First-principles data

Crystal & Symmetry & System & Theory & Remark & Result \\
\hline
BaAg4Ga2 & Cmmm & - & Meep, on r²SCAN & - & wire-grid extinction ratio at 193 nm 7.4 dB; wire-grid transmittance at 193 nm 21 % \\
ZnAlSbTe & P3m1 & - & Meep, on r²SCAN with the gap of HSE06 & - & wire-grid extinction ratio at 193 nm 17.9 dB; wire-grid transmittance at 193 nm 33 % \\
BaAg2As2 & I4/mmm & gap: HSE06, wavelength: 193, period: 100, width: 30, height: 150 & Meep, on PBEsol & - & wire-grid extinction ratio at 193 nm 16.8 dB; wire-grid transmittance at 193 nm 27 % \\
CaPd3O4 & Pm-3n & - & Meep, on r²SCAN & - & wire-grid extinction ratio at 193 nm 25.7 dB; wire-grid transmittance at 193 nm 28 % \\
Ho6OsO12 & R-3 & - & Meep, on r²SCAN with the gap of HSE06 & - & wire-grid extinction ratio at 193 nm 3.7 dB; wire-grid transmittance at 193 nm 78 % \\
YCu2Sn2 & P4/nmm & - & Meep, on r²SCAN & - & wire-grid extinction ratio at 193 nm 13.9 dB; wire-grid transmittance at 193 nm 29 % \\
Mn3Nb6O11 & P-3m1 & gap: HSE06, wavelength: 193, period: 100, width: 30, height: 225 & an index that was given by hand & with an index that was given by hand & wire-grid extinction ratio at 193 nm 57.2 dB; wire-grid transmittance at 193 nm 16 %; film's refractive index n at 193 nm 2.03; film's extinction coefficient k at 193 nm 1.19 \\
Sr2Pd3Bi5 & Cmc2_1 & - & Meep, on r²SCAN+rVV10 & - & wire-grid extinction ratio at 193 nm 13.4 dB; wire-grid transmittance at 193 nm 27 % \\
Sc2C & P-3m1 & - & Meep, on r²SCAN+D4 & - & wire-grid extinction ratio at 193 nm 24.1 dB; wire-grid transmittance at 193 nm 28 % \\
delafossite CuFeO2 & R-3m & gap: HSE06, wavelength: 193, period: 100, width: 30, height: 150 & an index that was given by hand & with an index that was given by hand & wire-grid extinction ratio at 193 nm 38.8 dB; wire-grid transmittance at 193 nm 28 %; film's refractive index n at 193 nm 2.10; film's extinction coefficient k at 193 nm 1.19 \\
ZnBeSi2N4 & I-4 & - & Meep, on r²SCAN with the gap of HSE06 & - & wire-grid extinction ratio at 193 nm 8.2 dB; wire-grid transmittance at 193 nm 49 % \\
LaY2Pd & Pnma & - & Meep, on r²SCAN & - & wire-grid extinction ratio at 193 nm 7.9 dB; wire-grid transmittance at 193 nm 21 % \\
Cu5V2O10 & P2_1/c & - & Meep, on r²SCAN+U with the gap of HSE06 & - & wire-grid extinction ratio at 193 nm 36.9 dB; wire-grid transmittance at 193 nm 29 % \\
CaRhBi & Pnma & - & Meep, on r²SCAN+rVV10 & - & wire-grid extinction ratio at 193 nm 23.4 dB; wire-grid transmittance at 193 nm 28 % \\
L12 Pd3Sn & - & - & Meep, on r²SCAN & - & wire-grid extinction ratio at 193 nm 17.8 dB; wire-grid transmittance at 193 nm 27 % \\
ZnGaAlS4 & I-4 & - & Meep, on r²SCAN with the gap of HSE06 & - & wire-grid extinction ratio at 193 nm 34.6 dB; wire-grid transmittance at 193 nm 18 % \\